First-principles data

According to r2SCAN+rVV10, Hf<sub>0.5</sub>Zr<sub>0.5</sub>O<sub>2</sub> in the tetragonal P42/nmc structure with Sr replacing 6.25% of the cations, charge-balanced by vacancies on 3.12% of the O sites (clamped to the polar phase's (111) plane at 0% biaxial strain, in its own lowest orientation, one quasi-random Hf15Zr15Sr2O62 cell) (remark: this method missed its lab check; the tetragonal cell is distorted, and is tetragonal only on average) has a one third of the trace of the static dielectric tensor at fixed strain of 32.4, a static relative permittivity perpendicular to the film plane, strain held fixed, 4-fold axis inclined about 55° to the normal of 33.4, a smallest principal component of the clamped static dielectric tensor of 24.3, an intermediate principal static dielectric constant at constant strain of 33.5 and an ε<sub>max</sub>^S (static, largest principal value) of 39.6.